Relaxed structures from a DFT study of Ba on Y's site in YAl3N4 (Cm)

They can include metastable forms and reference structures, such as a clean host or a free molecule. Learned potentials proposed many of the starting structures, and made any amorphous part.

A periodic cell (Al27BaN36Y8, charge -1), relaxed in r2SCAN:
72
Lattice="0 -9.8123 0 9.1326 0 5.0285 -8.6343 -4.9061 5.0669" pbc="T T T"
N 0.132 -4.906 1.33
N 0.204 -8.017 1.481
N 0.207 -1.797 1.481
Al 1.9 -8.159 2.113
Al 1.838 -4.905 2.065
Al 1.901 -1.65 2.113
Al -1.31 -8.153 2.478
Al -1.327 -4.91 2.463
Al -1.309 -1.669 2.477
N -1.195 -9.817 3.433
N 4.645 -8.138 3.39
N 4.718 -4.91 3.434
N 4.646 -1.681 3.391
N -1.22 -6.524 3.471
N -1.222 -3.297 3.471
N -4.629 -6.558 3.942
N 1.282 -4.903 3.945
N -4.63 -3.251 3.942
N 1.289 -11.446 4.006
N -4.611 -9.811 3.962
N 1.291 -8.172 4.007
Al 6.26 -8.162 4.408
Al 6.26 -1.648 4.409
Al -5.513 -11.439 4.468
Al 0.41 -9.81 4.483
Al -5.511 -8.183 4.468
Al 0.397 -6.538 4.48
Al -5.509 -4.905 4.456
Al 6.331 -4.905 4.461
Al 0.396 -3.27 4.479
Y -2.73 -13.059 5.039
Y 3.217 -11.429 5.042
Ba 9.036 -9.814 5.017
Y 3.218 -8.199 5.044
Y -2.73 -6.569 5.038
Y 3.216 -4.908 5.031
Y -8.616 -11.462 5.062
Y -2.685 -9.813 5.051
Y -8.615 -8.164 5.062
N -2.6 -4.909 6.313
N -2.555 -11.435 6.411
N 3.389 -9.815 6.411
N -2.554 -8.192 6.411
N 3.389 -6.56 6.352
N 3.39 -3.255 6.351
N -5.793 -11.421 6.503
N 0.111 -9.812 6.528
N -5.792 -8.203 6.503
N 6.055 -8.178 6.487
N 0.1 -6.534 6.52
N -5.792 -4.905 6.536
N 6.037 -4.906 6.499
N 0.101 -3.276 6.521
N 6.056 -1.635 6.489
Al -0.853 -11.45 7.148
Al 5.099 -9.813 7.123
Al -0.852 -8.174 7.148
Al 5.078 -6.548 7.111
Al -0.917 -4.906 7.096
Al 5.079 -3.264 7.111
Al -4.059 -11.422 7.491
Al 1.888 -9.816 7.5
Al -4.058 -8.208 7.491
Al 1.908 -6.537 7.478
Al -3.995 -4.91 7.525
Al 1.909 -3.284 7.476
N 2.13 -4.911 8.36
N 2.017 -11.457 8.464
N 2.018 -8.175 8.465
N -1.721 -4.905 8.843
N -1.432 -11.456 9.012
N -1.432 -8.165 9.012

A periodic cell (Al27BaN36Y8, charge +1), relaxed in r2SCAN with forces of up to 0.19 eV/Å left:
72
Lattice="0 -9.8123 0 9.1326 0 5.0285 -8.6343 -4.9061 5.0669" pbc="T T T"
N 0.145 -4.908 1.308
N 0.215 -8.184 1.465
N 0.234 -1.646 1.503
Al 1.932 -8.185 2.135
Al 1.85 -4.906 2.073
Al 1.961 -1.62 2.151
Al -1.331 -4.91 2.436
Al -1.33 -8.157 2.515
Al -1.339 -1.658 2.528
N -1.207 -9.813 3.448
N 4.638 -8.149 3.415
N -1.204 -6.526 3.447
N 4.735 -4.91 3.427
N -1.198 -3.289 3.446
N 4.631 -1.665 3.408
N 1.286 -4.903 3.936
N 1.304 -11.442 4.005
N -4.607 -9.809 3.974
N 1.298 -8.175 3.996
N -4.649 -6.533 3.973
N -4.651 -3.273 3.97
Al 6.227 -8.078 4.412
Al 6.221 -1.723 4.403
Al -5.516 -11.441 4.469
Al 0.417 -9.807 4.497
Al -5.515 -8.178 4.47
Al 0.417 -6.54 4.473
Al -5.591 -4.904 4.503
Al 6.348 -4.902 4.461
Al 0.422 -3.267 4.477
Y -2.721 -6.544 5.046
Y 3.221 -4.906 5.029
Y -2.723 -3.277 5.042
Y -8.586 -11.5 5.084
Y 3.206 -11.446 5.094
Ba 8.669 -9.857 5.142
Y -2.691 -9.818 5.082
Y 3.202 -8.177 5.087
Y -8.589 -8.135 5.087
N -2.56 -11.475 6.412
N 3.379 -9.809 6.429
N -2.56 -8.164 6.411
N 3.36 -6.522 6.405
N -2.577 -4.906 6.398
N 3.361 -3.292 6.404
N -5.818 -11.435 6.514
N 0.101 -9.81 6.517
N -5.817 -8.186 6.515
N 6.065 -8.177 6.467
N 0.114 -6.537 6.496
N 6.041 -4.904 6.498
N 0.118 -3.27 6.496
N 6.068 -1.631 6.467
N -5.779 -4.901 6.56
Al -0.816 -4.901 7.016
Al -0.842 -11.453 7.138
Al 5.089 -9.807 7.133
Al -0.842 -8.169 7.136
Al 5.062 -6.522 7.133
Al 5.063 -3.288 7.132
Al -4.07 -11.429 7.49
Al 1.871 -9.814 7.511
Al -4.067 -8.204 7.488
Al 1.879 -6.515 7.529
Al -4.055 -4.904 7.52
Al 1.881 -3.305 7.53
N 1.996 -11.45 8.478
N 1.993 -8.18 8.483
N 1.932 -4.911 8.527
N -1.7 -4.893 8.752
N -1.393 -11.449 9.013
N -1.395 -8.162 9.013

A periodic cell (Al27BaN36Y8, atomic moments summing to 0.7 μB), relaxed in r2SCAN with forces of up to 0.30 eV/Å left:
72
Lattice="0 -9.8123 0 9.1326 0 5.0285 -8.6343 -4.9061 5.0669" pbc="T T T"
N 0.146 -4.948 1.309
N 0.179 -8.148 1.406
N 0.232 -1.876 1.591
Al 1.873 -8.187 2.087
Al 1.851 -4.933 2.064
Al 1.973 -1.665 2.155
Al -1.322 -4.933 2.443
Al -1.313 -8.166 2.462
Al -1.363 -1.682 2.518
N -1.197 -9.833 3.424
N 4.662 -8.146 3.397
N 4.723 -4.906 3.423
N 4.656 -1.652 3.389
N -1.217 -6.545 3.45
N -1.21 -3.313 3.459
N -4.641 -6.542 3.945
N 1.282 -4.91 3.933
N -4.635 -3.259 3.949
N 1.321 -11.454 4.02
N -4.609 -9.804 3.959
N 1.288 -8.182 3.973
Al 6.272 -8.125 4.411
Al 6.262 -1.657 4.392
Al -5.513 -11.437 4.458
Al 0.417 -9.817 4.476
Al -5.511 -8.176 4.463
Al 0.399 -6.546 4.462
Al -5.542 -4.899 4.457
Al 6.333 -4.9 4.451
Al 0.412 -3.276 4.48
Y -2.729 -13.064 5.046
Y 3.208 -8.174 5.037
Y -2.729 -6.551 5.034
Y 3.212 -4.899 5.021
Y 3.239 -11.428 5.074
Y -2.686 -9.802 5.054
Ba 8.94 -0.221 5.082
N -2.589 -4.903 6.34
N -2.558 -11.435 6.397
N 3.382 -9.787 6.404
N -2.553 -8.171 6.402
N 3.376 -6.537 6.356
N 3.382 -3.267 6.364
N -5.803 -11.45 6.499
N 0.109 -9.798 6.512
N -5.788 -8.212 6.512
N 6.053 -8.169 6.476
N 0.11 -6.524 6.501
N -5.801 -4.92 6.529
N 6.043 -4.904 6.49
N 0.104 -3.266 6.501
N 6.057 -1.63 6.473
Al -0.852 -11.439 7.131
Al 5.089 -9.791 7.119
Al -0.847 -8.157 7.127
Al 5.068 -6.535 7.11
Al -0.876 -4.889 7.068
Al 5.071 -3.281 7.115
Al -4.058 -11.429 7.483
Al 1.883 -9.798 7.491
Al -4.047 -8.201 7.488
Al 1.898 -6.513 7.477
Al -4.031 -4.894 7.498
Al 1.894 -3.274 7.482
N 2.038 -4.887 8.413
N 2.015 -11.435 8.452
N 2.004 -8.157 8.472
N -1.648 -4.869 8.839
N -1.42 -11.435 8.998
N -1.417 -8.153 9.003
Y 0.526 -11.528 10.076
Y 0.516 -8.214 10.079

A periodic cell (Al27BaN36Y8, charge +1), relaxed in r2SCAN with forces of up to 0.17 eV/Å left:
72
Lattice="0 -9.8123 0 9.1326 0 5.0285 -8.6343 -4.9061 5.0669" pbc="T T T"
N 0.148 -4.864 1.308
N 0.174 -1.594 1.4
N 0.243 -8.071 1.572
Al 1.852 -4.89 2.075
Al 1.882 -1.621 2.091
Al 2 -8.178 2.158
Al -1.329 -4.882 2.436
Al -1.371 -8.145 2.546
Al -1.326 -1.651 2.481
N -1.213 -9.802 3.438
N 4.646 -8.176 3.407
N -1.206 -6.511 3.447
N 4.731 -4.918 3.423
N 4.671 -1.676 3.415
N -1.219 -3.272 3.451
N 1.285 -4.904 3.938
N -4.608 -9.828 3.965
N 1.317 -8.174 4.005
N -4.635 -6.548 3.965
N -4.655 -3.289 3.963
N 1.286 -1.631 3.962
Al 6.231 -8.112 4.401
Al 6.262 -1.748 4.423
Al -5.516 -11.458 4.465
Al 0.412 -9.816 4.479
Al -5.508 -8.193 4.461
Al 0.421 -6.542 4.471
Al -5.579 -4.926 4.485
Al 6.344 -4.922 4.452
Al 0.405 -3.269 4.462
Y 3.219 -4.918 5.026
Y -2.734 -3.293 5.048
Y -8.602 -11.424 5.082
Y -2.695 -9.842 5.074
Ba 8.747 -9.578 5.131
Y 3.214 -8.194 5.1
Y -8.584 -8.084 5.058
Y -2.72 -6.557 5.058
Y 3.196 -1.657 5.055
N -2.556 -11.489 6.409
N 3.375 -9.847 6.411
N -2.556 -8.191 6.401
N 3.371 -6.534 6.393
N -2.561 -4.923 6.411
N 3.362 -3.294 6.387
N -5.8 -11.431 6.516
N 0.108 -9.836 6.505
N -5.818 -8.18 6.507
N 6.065 -8.189 6.464
N 0.118 -6.563 6.482
N -5.781 -4.905 6.548
N 6.044 -4.91 6.49
N 0.121 -3.293 6.495
N 6.057 -1.647 6.468
Al -0.802 -4.937 7.03
Al -0.839 -11.477 7.125
Al 5.08 -9.84 7.125
Al -0.841 -8.2 7.132
Al 5.066 -6.52 7.127
Al 5.06 -3.292 7.126
Al -4.054 -11.434 7.491
Al 1.875 -9.833 7.502
Al -4.062 -8.205 7.485
Al 1.883 -6.538 7.507
Al -4.054 -4.933 7.512
Al 1.885 -3.309 7.51
N 1.987 -11.468 8.489
N 2.01 -8.198 8.462
N 1.95 -4.932 8.488
N -1.616 -4.974 8.795
N -1.4 -11.481 9.006
N -1.393 -8.205 9.004

A periodic cell (Al27BaN36Y8, charge +1), relaxed in r2SCAN with forces of up to 0.22 eV/Å left:
72
Lattice="0 -9.8123 0 9.1326 0 5.0285 -8.6343 -4.9061 5.0669" pbc="T T T"
Y -0.007 -3.342 0.007
N 0.159 -8.305 1.349
N 0.158 -5.001 1.287
N 0.148 -1.76 1.553
Al 1.869 -8.214 2.077
Al 1.861 -4.953 2.051
Al 1.967 -1.672 2.15
Al -1.336 -8.221 2.418
Al -1.323 -4.952 2.41
Al -1.435 -11.434 2.479
N 4.72 -8.183 3.378
N -1.192 -6.576 3.391
N 4.71 -4.919 3.404
N -1.181 -3.292 3.373
N 4.698 -1.642 3.372
N -1.213 -9.829 3.45
N 1.309 -8.198 3.947
N -4.614 -6.54 3.929
N 1.293 -4.92 3.917
N -4.584 -3.243 3.94
N -4.642 -9.795 3.95
N 1.341 -1.645 3.983
Al 6.345 -8.196 4.406
Al 0.412 -6.561 4.425
Al -5.397 -4.883 4.432
Al 6.33 -4.911 4.427
Al 0.426 -3.277 4.432
Al 6.327 -1.613 4.387
Al -5.513 -11.438 4.454
Al 0.417 -9.82 4.476
Al -5.517 -8.165 4.458
Y 3.277 -11.399 5.038
Y 3.248 -8.173 4.989
Y -2.677 -6.569 5.014
Ba -8.367 -5.233 4.973
Y 3.219 -4.887 5.011
Y -2.648 -3.251 5.025
Y -2.721 -9.796 5.052
N 3.383 -6.537 6.342
N -2.57 -4.91 6.319
N -2.563 -11.44 6.379
N 3.356 -9.765 6.384
N -2.555 -8.174 6.393
N 3.381 -3.242 6.355
N -5.822 -11.48 6.489
N 0.107 -9.8 6.506
N -5.82 -8.201 6.501
N 6.035 -8.176 6.469
N 0.109 -6.537 6.475
N -5.797 -4.937 6.475
N 6.036 -4.901 6.473
N 0.095 -3.254 6.46
N 6.019 -1.616 6.469
Al -0.863 -11.428 7.123
Al 5.06 -9.78 7.115
Al -0.853 -8.17 7.125
Al 5.091 -6.545 7.088
Al -0.882 -4.896 7.094
Al 5.085 -3.265 7.098
Al 1.852 -12.984 7.385
Al 1.87 -6.589 7.376
Al -4.048 -11.458 7.475
Al 1.869 -9.787 7.477
Al -4.038 -8.195 7.485
Al -4.012 -4.905 7.468
N 2.138 -4.853 8.225
N 1.996 -11.428 8.454
N 1.981 -8.134 8.478
N -1.46 -4.897 8.92
N -1.415 -11.442 8.986
N -1.41 -8.166 9.002
Y 0.502 -11.592 10.072

A periodic cell (Al54BaN72Y17, charge -1), relaxed in r2SCAN:
144
Lattice="-6.4205 -3.2708 -10.0826 -5.9223 -11.4476 0.0128 -11.8446 6.5415 0.0256" pbc="T T T"
Y -12.366 -4.9 -10.057
Y -18.249 -6.542 -10.047
Y -12.371 -1.631 -10.05
Y -18.257 0.016 -10.044
N -12.19 -9.802 -8.745
N -18.095 -8.184 -8.71
N -12.182 -6.539 -8.723
N -18.086 -4.904 -8.71
N -12.172 -3.269 -8.711
N -18.108 -1.647 -8.717
N -12.167 0.006 -8.715
N -12.151 -12.927 -8.596
N -15.432 -9.813 -8.603
N -21.343 -8.178 -8.576
N -9.515 -8.176 -8.613
N -15.433 -6.54 -8.601
N -21.326 -4.893 -8.588
N -9.507 -4.908 -8.613
N -15.429 -3.267 -8.596
N -9.504 -1.634 -8.609
N -15.399 -0.013 -8.593
N -18.066 1.474 -8.561
Al -10.487 -9.818 -8.003
Al -16.394 -8.179 -7.973
Al -10.476 -6.539 -7.989
Al -16.39 -4.901 -7.967
Al -10.461 -3.269 -7.987
Al -16.405 -1.628 -7.977
Al -10.464 -0.001 -7.981
Al -22.305 -6.523 -7.935
Al -16.373 1.615 -7.932
Al -13.657 -9.815 -7.617
Al -19.588 -8.179 -7.612
Al -13.666 -6.539 -7.616
Al -19.575 -4.903 -7.609
Al -7.738 -4.939 -7.592
Al -13.661 -3.267 -7.608
Al -19.583 -1.638 -7.598
Al -7.732 -1.605 -7.594
Al -13.65 0.002 -7.612
N -13.565 -11.418 -6.584
N -13.544 -8.171 -6.649
N -7.647 -6.574 -6.591
N -19.449 -6.541 -6.635
N -13.548 -4.903 -6.63
N -19.452 -3.277 -6.626
N -7.612 -3.274 -6.643
N -13.524 -1.633 -6.63
N -13.537 1.637 -6.628
N -11.065 -9.808 -6.137
N -16.963 -8.175 -6.105
N -11.054 -6.537 -6.123
N -16.956 -4.904 -6.098
N -11.032 -3.27 -6.112
N -16.975 -1.634 -6.107
N -5.116 -1.64 -6.083
N -11.041 0.005 -6.113
N -16.94 1.628 -6.037
Al -11.932 -11.449 -5.577
Al -11.942 -8.173 -5.618
Al -17.849 -6.539 -5.592
Al -6.014 -6.544 -5.595
Al -11.932 -4.9 -5.606
Al -17.855 -3.271 -5.586
Al -6 -3.278 -5.602
Al -11.92 -1.634 -5.598
Al -11.927 1.641 -5.603
Y -9.136 -9.783 -5.076
Y -15.029 -8.203 -5.032
Y -20.95 -6.567 -5.025
Y -9.146 -6.544 -5.006
Y -15.033 -4.902 -5.001
Y -9.101 -3.27 -5.025
Y -15.04 -1.606 -5.042
Y -9.129 -0.003 -4.997
Y -15.01 1.642 -4.99
N -9.035 -11.435 -3.779
N -8.994 -8.187 -3.672
N -14.879 -6.575 -3.707
N -8.983 -4.902 -3.674
N -14.87 -3.227 -3.708
N -8.97 -1.647 -3.665
N -14.894 -0.003 -3.657
N -8.976 1.637 -3.664
N -12.237 -8.173 -3.585
N -6.315 -6.554 -3.555
N -18.174 -6.533 -3.555
N -12.232 -4.901 -3.566
N -18.167 -3.273 -3.551
N -6.33 -3.286 -3.574
N -12.211 -1.624 -3.56
N -6.313 0.001 -3.561
N -12.234 1.645 -3.558
N -14.908 3.277 -3.644
Al -7.349 -11.439 -2.99
Al -7.287 -8.188 -2.941
Al -13.192 -6.548 -2.942
Al -7.278 -4.914 -2.941
Al -13.184 -3.252 -2.938
Al -7.259 -1.632 -2.934
Al -13.188 0.002 -2.925
Al -7.262 1.629 -2.937
Al -13.201 3.284 -2.918
Al -10.493 -8.166 -2.588
Al -16.363 -6.532 -2.587
Al -10.469 -4.898 -2.573
Al -16.355 -3.273 -2.586
Al -4.574 -3.29 -2.601
Al -10.456 -1.635 -2.567
Al -16.383 -0.015 -2.554
Al -4.495 0.002 -2.559
Al -10.461 1.65 -2.564
N -16.131 -4.903 -1.711
N -10.431 -9.773 -1.595
N -10.343 -6.533 -1.597
N -4.419 -4.918 -1.606
N -10.344 -3.27 -1.583
N -4.505 -1.675 -1.616
N -16.248 -1.65 -1.578
N -10.346 0.005 -1.588
N -10.338 3.289 -1.589
N -2.224 0.002 -1.252
N -7.862 -8.191 -1.077
N -13.735 -6.556 -1.072
N -7.846 -4.907 -1.075
N -13.734 -3.254 -1.071
N -7.86 -1.634 -1.07
N -13.763 0.008 -1.063
N -7.857 1.635 -1.074
N -13.776 3.286 -1.055
Al -8.805 -9.8 -0.597
Al -8.728 -6.546 -0.566
Al -14.637 -4.905 -0.586
Al -8.732 -3.273 -0.561
Al -2.881 -1.646 -0.615
Al -8.738 0.004 -0.56
Al -14.651 1.641 -0.551
Al -8.726 3.279 -0.563
Al -14.641 -1.637 -0.549
Y -5.917 -8.192 0.009
Y -11.823 -6.544 0.025
Y -5.915 -4.9 0.004
Y -11.841 -0.002 0.023
Ba -0.096 -0.011 -0.021

A periodic cell (Al54BaN72Y17, charge +1), relaxed in r2SCAN with forces of up to 0.12 eV/Å left:
144
Lattice="-6.4205 -3.2708 -10.0826 -5.9223 -11.4476 0.0128 -11.8446 6.5415 0.0256" pbc="T T T"
Y -12.339 -8.197 -10.067
Y -18.281 -6.54 -10.055
Y -12.395 -4.915 -10.057
Y -12.395 -1.637 -10.058
Y -12.319 -11.519 -10.042
Y -18.257 -3.253 -10.049
Ba -6.879 -3.316 -9.955
Y -18.233 0.064 -10.018
N -12.165 -9.853 -8.741
N -18.073 -8.177 -8.714
N -12.161 -6.552 -8.728
N -18.087 -4.897 -8.718
N -12.161 -3.277 -8.725
N -18.084 -1.594 -8.719
N -12.157 -0.003 -8.728
N -12.099 -13.108 -8.592
N -15.411 -9.819 -8.601
N -9.496 -8.178 -8.61
N -15.417 -6.54 -8.602
N -21.335 -4.908 -8.573
N -9.456 -4.902 -8.643
N -15.422 -3.264 -8.604
N -9.458 -1.647 -8.645
N -15.404 0.005 -8.59
N -21.294 -8.174 -8.536
N -18.003 1.644 -8.536
Al -10.463 -9.823 -7.988
Al -16.375 -8.178 -7.978
Al -10.464 -6.553 -7.989
Al -16.383 -4.904 -7.98
Al -10.46 -3.272 -7.996
Al -16.374 -1.624 -7.97
Al -10.458 0.006 -7.991
Al -22.226 -6.557 -7.902
Al -16.272 1.656 -7.895
Al -13.648 -9.815 -7.623
Al -19.539 -8.175 -7.589
Al -13.654 -6.545 -7.619
Al -19.563 -4.899 -7.602
Al -13.65 -3.273 -7.608
Al -19.57 -1.633 -7.606
Al -7.724 -1.623 -7.554
Al -13.632 -0.005 -7.604
Al -7.733 -4.923 -7.537
N -13.518 -11.443 -6.618
N -13.53 -8.183 -6.643
N -19.444 -6.534 -6.619
N -7.59 -6.549 -6.62
N -13.528 -4.911 -6.634
N -19.447 -3.26 -6.624
N -7.6 -3.273 -6.617
N -13.523 -1.641 -6.628
N -13.52 1.63 -6.629
N -11.038 -9.809 -6.119
N -16.948 -8.178 -6.107
N -11.02 -6.541 -6.119
N -16.952 -4.9 -6.11
N -11.019 -3.275 -6.126
N -16.946 -1.63 -6.105
N -5.084 -1.635 -6.067
N -11.021 -0.007 -6.12
N -16.907 1.636 -6.027
Al -11.907 -11.447 -5.579
Al -11.926 -8.172 -5.611
Al -17.83 -6.54 -5.605
Al -11.919 -4.908 -5.603
Al -17.833 -3.261 -5.603
Al -5.974 -3.274 -5.572
Al -11.914 -1.641 -5.599
Al -17.813 0.002 -5.555
Al -11.906 1.633 -5.605
Y -9.111 -9.806 -5.046
Y -15.023 -8.161 -5.017
Y -20.92 -6.554 -4.984
Y -9.103 -6.55 -5.013
Y -15.028 -4.899 -5.016
Y -9.112 -3.275 -5.006
Y -15.021 -1.639 -5.007
Y -9.103 0.009 -5.017
Y -14.972 1.631 -4.967
N -9.015 -11.436 -3.677
N -8.999 -8.192 -3.665
N -14.93 -6.529 -3.66
N -8.996 -4.918 -3.67
N -14.919 -3.273 -3.655
N -8.997 -1.632 -3.677
N -9.002 1.651 -3.681
N -12.262 -8.162 -3.575
N -18.171 -6.537 -3.571
N -6.321 -6.548 -3.561
N -12.246 -4.905 -3.562
N -18.163 -3.264 -3.571
N -6.338 -3.278 -3.565
N -12.24 -1.643 -3.561
N -14.904 -0.018 -3.644
N -6.34 0.008 -3.573
N -12.247 1.636 -3.566
N -14.908 3.279 -3.625
Al -19.09 -4.894 -3.036
Al -7.278 -8.179 -2.944
Al -13.227 -6.525 -2.924
Al -7.29 -4.915 -2.932
Al -13.214 -3.276 -2.919
Al -7.294 -1.634 -2.934
Al -13.193 -0.013 -2.918
Al -7.298 1.65 -2.941
Al -13.186 3.273 -2.921
Al -10.517 -8.157 -2.595
Al -10.486 -4.908 -2.569
Al -4.588 -3.292 -2.601
Al -10.482 -1.638 -2.57
Al -4.598 0.004 -2.597
Al -10.482 1.644 -2.572
Al -16.401 -6.51 -2.535
Al -16.392 -3.292 -2.529
Al -16.393 -0.009 -2.547
N -10.429 -9.792 -1.602
N -10.356 -6.545 -1.58
N -4.421 -4.906 -1.593
N -10.362 -3.275 -1.584
N -4.504 -1.651 -1.615
N -16.282 -1.634 -1.556
N -10.365 0.003 -1.595
N -10.376 3.276 -1.578
N -16.338 -4.903 -1.535
N -2.174 0.012 -1.328
N -7.832 -8.183 -1.074
N -13.797 -6.53 -1.058
N -7.847 -4.906 -1.071
N -13.794 -3.277 -1.053
N -7.876 -1.632 -1.08
N -13.762 -0.001 -1.053
N -7.877 1.642 -1.083
N -13.744 3.282 -1.047
Al -8.836 -9.723 -0.61
Al -8.732 -6.537 -0.558
Al -8.747 -3.275 -0.56
Al -2.915 -1.721 -0.626
Al -8.754 0.004 -0.569
Al -8.744 3.282 -0.565
Al -14.727 -4.901 -0.526
Al -14.653 -1.635 -0.542
Al -14.645 1.63 -0.545
Y -11.864 -6.538 0.025

A periodic cell (Al54BaN72Y17, atomic moments summing to 0.7 μB), relaxed in r2SCAN:
144
Lattice="-6.4205 -3.2708 -10.0826 -5.9223 -11.4476 0.0128 -11.8446 6.5415 0.0256" pbc="T T T"
Y -12.375 -1.652 -10.063
Ba -6.616 -3.484 -10.012
Y -18.256 -0.024 -10.047
N -12.189 -9.852 -8.753
N -12.164 -13.055 -8.659
N -18.097 -8.199 -8.715
N -12.18 -6.564 -8.736
N -18.096 -4.93 -8.713
N -12.175 -3.295 -8.725
N -18.102 -1.658 -8.718
N -12.166 -0.018 -8.729
N -15.433 -9.825 -8.609
N -21.343 -8.201 -8.567
N -9.513 -8.191 -8.617
N -15.433 -6.553 -8.608
N -21.344 -4.92 -8.59
N -9.487 -4.918 -8.627
N -15.433 -3.282 -8.605
N -9.502 -1.65 -8.628
N -15.393 -0.029 -8.592
N -18.026 1.408 -8.445
Al -10.49 -9.841 -8.005
Al -16.394 -8.191 -7.981
Al -22.315 -6.557 -7.954
Al -10.481 -6.563 -7.995
Al -16.395 -4.921 -7.975
Al -10.47 -3.278 -7.995
Al -16.392 -1.649 -7.975
Al -10.466 -0.011 -7.992
Al -16.281 1.598 -7.885
Al -13.662 -9.833 -7.629
Al -19.577 -8.19 -7.607
Al -13.667 -6.558 -7.626
Al -19.585 -4.925 -7.611
Al -13.662 -3.288 -7.616
Al -19.587 -1.662 -7.602
Al -7.733 -1.632 -7.61
Al -13.637 -0.025 -7.612
Al -7.783 -4.958 -7.545
N -13.546 -8.193 -6.654
N -13.56 -11.45 -6.613
N -19.455 -6.557 -6.629
N -7.631 -6.589 -6.598
N -13.545 -4.923 -6.639
N -19.458 -3.293 -6.632
N -7.612 -3.297 -6.645
N -13.529 -1.658 -6.631
N -13.544 1.617 -6.639
N -11.063 -9.822 -6.138
N -16.965 -8.186 -6.11
N -11.048 -6.55 -6.13
N -16.961 -4.914 -6.108
N -11.032 -3.283 -6.122
N -5.127 -1.651 -6.107
N -16.969 -1.643 -6.111
N -11.044 -0.008 -6.122
N -16.914 1.618 -6.014
Al -11.938 -11.458 -5.598
Al -11.943 -8.185 -5.623
Al -17.85 -6.548 -5.599
Al -11.933 -4.913 -5.611
Al -17.853 -3.279 -5.597
Al -5.996 -3.289 -5.596
Al -11.923 -1.647 -5.602
Al -17.842 -0.013 -5.557
Al -11.926 1.629 -5.613
Y -9.135 -9.791 -5.072
Y -15.033 -8.179 -5.033
Y -20.961 -6.556 -5.026
Y -9.143 -6.543 -5.008
Y -15.036 -4.898 -5.017
Y -9.11 -3.266 -5.025
Y -15.038 -1.619 -5.029
Y -9.127 0.007 -5.017
Y -14.983 1.642 -4.965
N -9.033 -11.434 -3.749
N -9.004 -8.185 -3.678
N -14.907 -6.549 -3.689
N -8.992 -4.899 -3.678
N -14.899 -3.247 -3.69
N -8.989 -1.633 -3.679
N -8.995 1.648 -3.679
N -12.252 -8.172 -3.585
N -18.175 -6.529 -3.561
N -6.323 -6.549 -3.561
N -12.242 -4.905 -3.571
N -18.172 -3.264 -3.569
N -6.335 -3.276 -3.574
N -12.229 -1.634 -3.563
N -14.9 -0.01 -3.65
N -6.332 0.004 -3.578
N -12.25 1.645 -3.565
N -14.912 3.296 -3.639
Al -19.159 -4.883 -2.993
Al -7.294 -8.18 -2.949
Al -13.209 -6.54 -2.942
Al -7.288 -4.911 -2.941
Al -13.203 -3.265 -2.937
Al -7.284 -1.63 -2.944
Al -13.193 -0.006 -2.922
Al -7.285 1.639 -2.949
Al -13.2 3.292 -2.926
Al -10.503 -8.165 -2.593
Al -16.388 -6.517 -2.576
Al -10.482 -4.9 -2.577
Al -16.383 -3.274 -2.569
Al -4.58 -3.279 -2.602
Al -10.473 -1.635 -2.575
Al -16.393 -0.008 -2.555
Al -4.559 0.013 -2.603
Al -10.476 1.649 -2.576
N -10.419 -9.786 -1.604
N -10.358 -6.535 -1.598
N -16.238 -4.892 -1.638
N -4.423 -4.904 -1.606
N -10.355 -3.269 -1.59
N -16.264 -1.637 -1.58
N -4.492 -1.642 -1.623
N -10.36 0.008 -1.595
N -10.359 3.289 -1.585
N -2.154 0.032 -1.26
N -7.863 -8.177 -1.086
N -13.77 -6.544 -1.072
N -7.853 -4.906 -1.079
N -13.765 -3.268 -1.069
N -7.869 -1.634 -1.082
N -13.764 0.004 -1.059
N -7.866 1.636 -1.085
N -13.768 3.292 -1.053
Al -8.801 -9.772 -0.6
Al -8.739 -6.542 -0.569
Al -14.681 -4.903 -0.57
Al -2.812 -4.907 -0.577
Al -8.742 -3.276 -0.566
Al -2.89 -1.658 -0.627
Al -14.655 -1.64 -0.551
Al -8.747 0.001 -0.57
Al -8.732 3.275 -0.569
Y -5.922 -8.248 0.002
Y -11.846 -6.559 0.021
Y -5.923 -4.933 0.002
Y -11.847 -3.293 0.025
Y -5.958 -1.656 0.013
Y -11.842 -0.027 0.027
